{"formula": "BaGa2Si2O8", "sg": "C2/c", "xc": "r²SCAN shifted to the HSE06 gap", "long-wavelength index of refraction": 1.61, "electronic contribution to the dielectric constant": 2.61, "n(589 nm)": 1.63, "long-wavelength Δn": 0.020, "Δn at 589 nm": 0.020, "Abbe number V_d": 64}
{"formula": "Gd3WO9B", "sg": "P63", "xc": "r²SCAN shifted to the HSE06 gap", "long-wavelength index of refraction": 2.04, "electronic contribution to the dielectric constant": 4.18, "n(589 nm)": 2.09, "long-wavelength Δn": 0.036, "Δn at 589 nm": 0.041, "Abbe number V_d": 36}
{"formula": "NdOBr", "sg": "P4/nmm", "xc": "r²SCAN shifted to the HSE06 gap", "long-wavelength index of refraction": 2.00, "electronic contribution to the dielectric constant": 4.01, "n(589 nm)": 2.04, "long-wavelength Δn": 0.085, "Δn at 589 nm": 0.090, "Abbe number V_d": 35}
{"formula": "Rh2O3", "sg": "Pbca", "xc": "r²SCAN shifted to the HSE06 gap", "long-wavelength index of refraction": 3.24, "electronic contribution to the dielectric constant": 10.5, "n(589 nm)": 3.67, "long-wavelength Δn": 0.165, "Δn at 589 nm": 0.256, "direct absorption edge (α = 1 μm⁻¹) [eV]": 2.48}
{"formula": "Nb2SiSe4", "sg": "P21/c", "xc": "r²SCAN+rVV10 shifted to the HSE06 gap", "long-wavelength index of refraction": 3.80, "electronic contribution to the dielectric constant": 14.5, "n(589 nm)": 4.04, "long-wavelength Δn": 1.241, "Δn at 589 nm": 1.340, "direct absorption edge (α = 1 μm⁻¹) [eV]": 0.60}
{"formula": "Tl2UO2Cl4", "sg": "C2/m", "xc": "r²SCAN+rVV10 shifted to the HSE06 gap", "long-wavelength index of refraction": 1.97, "electronic contribution to the dielectric constant": 3.90, "n(589 nm)": 2.03, "long-wavelength Δn": 0.041, "Δn at 589 nm": 0.064, "Abbe number V_d": 24}
{"formula": "SnSrF6", "sg": "R-3m", "xc": "r²SCAN shifted to the HSE06 gap", "long-wavelength index of refraction": 1.48, "electronic contribution to the dielectric constant": 2.20, "n(589 nm)": 1.49, "long-wavelength Δn": 0.027, "Δn at 589 nm": 0.028, "Abbe number V_d": 92}
{"formula": "CoRa3O5", "sg": "I4/mcm", "xc": "r²SCAN+U shifted to the HSE06 gap", "long-wavelength index of refraction": 2.07, "electronic contribution to the dielectric constant": 4.30, "n(589 nm)": 2.23, "long-wavelength Δn": 0.038, "Δn at 589 nm": 0.081, "direct absorption edge (α = 1 μm⁻¹) [eV]": 2.24}
{"formula": "Ag2PdF6", "sg": "P-31m", "xc": "r²SCAN shifted to the HSE06 gap", "long-wavelength index of refraction": 2.45, "electronic contribution to the dielectric constant": 6.02, "n(589 nm)": 3.37, "long-wavelength Δn": 0.105, "Δn at 589 nm": 0.250, "direct absorption edge (α = 1 μm⁻¹) [eV]": 2.31}
{"formula": "C13H11NSSe", "sg": "P-1", "xc": "r²SCAN+rVV10 shifted to the HSE06 gap", "long-wavelength index of refraction": 1.96, "electronic contribution to the dielectric constant": 3.82, "n(589 nm)": 2.06, "long-wavelength Δn": 0.499, "Δn at 589 nm": 0.631, "Abbe number V_d": 10}
{"formula": "Ag2SrO2", "sg": "I41/amd", "xc": "r²SCAN shifted to the HSE06 gap", "long-wavelength index of refraction": 2.26, "electronic contribution to the dielectric constant": 5.12, "n(589 nm)": 2.39, "long-wavelength Δn": 0.037, "Δn at 589 nm": 0.076, "direct absorption edge (α = 1 μm⁻¹) [eV]": 3.23}
{"formula": "VKCs2OF5", "sg": "I4mm", "xc": "r²SCAN+U shifted to the HSE06 gap", "long-wavelength index of refraction": 1.57, "electronic contribution to the dielectric constant": 2.47, "n(589 nm)": 1.58, "long-wavelength Δn": 0.125, "Δn at 589 nm": 0.136, "Abbe number V_d": 60}